When Ag substituting for Rh at the Σ3 (111)[1-10] symmetric tilt grain boundary in CsCl-type RhAl (one solute atom per 0.61 nm²) is calculated with DFT (PBEsol) (remark: not checked against measurements), the E_seg,min (from a substitutional site in bulk RhAl, negative if bound) is -1.21 eV.